r2SCAN meta-GGA predicts that monoclinic TaSiC$_{2}$ (Pm, No. 6) has a cell parameter a of 5.666 Å, a b of 3.210 Å, a c-axis lattice parameter of 13.48 Å, a crystal density of 7.892 g/cm^3, an average nearest-neighbor distance of 1.942 Å and a conventional-cell β of 90.86 °.
GW (G₀W₀@PBE) gives monoclinic ordered Sn$_{0.5}$Ge$_{0.5}$S$_{2}$ (P2/m, No. 10) a theoretical E$_{g}$^dir of 1.671 eV.
DFT-LDA gives MgGeSi2N4 (I-4) (remark: doubtful) a near-Fermi-level density of states (DOS, window half-width ≈ 0.2 eV) of 0.046 states/eV per atom.
DFT (PBE) predicts that cubic double perovskite Sr$_{2}$AlSbO$_{6}$ (at 15 GPa) has an average volume per atom of 11.2 Å^3/atom.